NiIr3La2P4 (P-4m2), neutral Ir monovacancy (5-fold site), 40-site supercell, all Δμ = 0 relative to the elemental phases; DFT-r2SCAN; defect formation energy: 1.9 eV